Computed values

Formula & Symmetry & System & Method & Remark & Result \\
\hline
zinc-blende gallium(III) phosphide & - & Re_Ga defect, charge 0 & r²SCAN & - & average Bader charge of 4 P atoms 2.3 Å from the defect center -0.67 e; QTAIM charge of a single Ga atom 3.8 Å away from the defect centre 0.77 e; average Bader charge of 11 Ga atoms 3.9 Å from the defect center 0.78 e \\
monoclinic zirconium dioxide & - & In_Zr defect, charge 0, spin 1/2, about C1 symmetry, nucleus: Zr with 7 O at 2.06 to 2.28 Å, 2.13 Å from the atom with the most spin & r2SCAN on HSE06 geometries & a lower, rearranged state exists & quadrupolar coupling constant of ⁹¹Zr -20.5 MHz; integrated spin magnetization in the atom's Voronoi volume -0.009 electrons \\
RhCl(PF3)2 adsorbed on Rh(111) precovered with 5.1 O per nm² & - & 1.57 nm² cell & RPBE//rev-vdW-DF2 & the same calculation in rev-vdW-DF2 missed its lab check on clean surfaces & adsorption energy (negative values indicate binding) -0.80 eV \\
aluminum antimonide & F-43m & Fe_i defect, charge +1, 3 unpaired electrons, no free-carrier scattering, 1e20 defects/cm³, 300 K, relaxation-time approximation & r2SCAN + T-matrix and Boltzmann transport & this method missed its lab check on dopants that give free carriers; the defect's scattering is probably a little low; leaves out scattering by the defect's spin or reorientation & frequency up to which the spectral thermal conductivity integrates to 50% of κ_lat 1.3 THz; phonon mean free path at 50% cumulative thermal conductivity 230 nm \\